Simulation summary

* C2N2Se3 (Pnma): r2SCAN+D4 electron band mass 0.72 m_e
* Mg2WO5 (Cmcm): PET-OMat-S (machine-learned potential) (remark: without LO-TO splitting) highest Γ-point phonon frequency 850 1/cm
* CaGe$_2$P$_2$ (R-3m, no. 166), +0.8% biaxial strain parallel to (0001): r2SCAN meta-GGA cell length a 3.851 Å, unit-cell edge length c 24.44 Å, crystallographic density D$_x$ 3.925 g cm⁻³, ⟨d$_{NN}$⟩ 2.591 Å, minimum distance from Ca to its nearest neighbors 2.916 Å, longest center-to-vertex distance in the Ca coordination polyhedron 2.916 Å
* LiSe$_8$ (Cm, no. 8): r2SCAN meta-GGA (remark: doubtful: the average over energy may be far from the value at the Fermi level itself, and can even change the other way) density of states within about 0.2 eV of the Fermi energy 0.255 states/eV per atom
* Cd$_5$Pb$_2$S$_6$Se (R3m, no. 160): r2SCAN+D3(BJ) (remark: doubtful: it includes the strain energy of another functional's geometry) formation energy from the elements -0.68 eV atom⁻¹
* CdZn$_7$S$_6$Se$_2$ (P3m1, no. 156): Stillinger-Weber (force field) bulk modulus B 81 GPa
* Sn4GeSiC2 (Pm), at 8 GPa: HSE06 hybrid DFT density of states within about 0.2 eV of the Fermi energy 0.150 states/eV per atom
* Ti$_2$MoS$_6$, two-dimensional structure: DFT (PBEsol) formation energy from the elements -1.05 eV atom⁻¹
* Cs2TlI3 (Immm): DFT (PBEsol) electron band mass 0.50 m_e
* Zr$_2$PtNiSi$_4$ (Pm, no. 6): r2SCAN meta-GGA density of states within about 0.2 eV of the Fermi energy 0.507 states/eV per atom
* Ga$_7$AlTe$_2$Se$_6$ (P3m1, no. 156), P = 2 GPa: HSE06+D3 relative volume variation -6.887 %
* Ti2Fe2RhPdAl2 (P-4m2): AM05 maximum spin magnetic moment on a single atom 0.024 μ_B
* Sn$_4$TiS$_4$Se$_6$ (P3m1, no. 156): rev-vdW-DF2 V/N 24.2 A^3/atom
* Ge2Sn3C3 (Pm), +1.5% uniaxial strain along [100], other dimensions held: DFT (PBEsol) density of states within about 0.2 eV of the Fermi energy 0.090 states/eV per atom, strain-induced change in total energy 1.738 meV/atom, longitudinal stress in uniaxial tension (+) or compression (−) 2.292 GPa
* CoPt (P-3m1, no. 164), +0.5% biaxial strain parallel to (0001): DFT (PBEsol) (0001) out-of-plane strain -0.388 %
* SrZn$_2$F$_6$ (C2/m, no. 12): SevenNet-0 (machine-learned potential) Hill-averaged shear modulus G$_H$ 20.74 GPa, VRH Young's modulus 55.61 GPa, VRH Poisson's ratio 0.341, polycrystalline longitudinal sound velocity 4.637 km/s, transverse elastic wave velocity in the polycrystal 2.278 km/s, Debye temperature (elastic) 306.5 K
* LaScPtCoZn$_4$ (Amm2, no. 38): HSE06 hybrid DFT V/N 18.3 A^3/atom
* FeTe$_3$ (P2$_1$/m, no. 11): MS1 density of states within about 0.2 eV of the Fermi energy 0.478 states/eV per atom
* MgC$_2$ (P4$_2$/mnm, no. 136), +1.5% biaxial strain parallel to (100): DFT (PBEsol) (remark: doubtful) hole effective mass (harmonic mean over directions) 1.426 m_e
* RuCo$_4$Al$_5$ (Cmmm, no. 65), -1.6% biaxial strain parallel to (001): r2SCAN meta-GGA cell length a 3.966 Å, unit cell dimension b 19.82 Å, unit-cell edge length c 2.917 Å, crystallographic density D$_x$ 6.832 g cm⁻³, ⟨d$_{NN}$⟩ 2.430 Å, minimum distance from Ru to its nearest neighbors 2.461 Å
* Sc$_2$VAsO$_8$ (I-4, no. 82): CHGNet 0.3.0 (machine-learned potential) (remark: without LO-TO splitting) highest Γ-point phonon frequency 766 1/cm
* C4H5IN2O (P-1), at 2 GPa: GLLB-SC (remark: doubtful) electron band mass 1.84 m_e
* Ti$_4$InAs$_3$ (P6$_3$/mmc, no. 194), +3% biaxial strain parallel to (11-20): DFT (PBEsol) density of states within about 0.4 eV of the Fermi energy 0.643 states/eV per atom, strain-induced change in total energy 16.23 meV/atom, average in-plane stress (tensile positive) 4.885 GPa
* C$_4$H$_{12}$P$_{10}$S$_8$ (P-1, no. 2): rVV10 bulk modulus B 16 GPa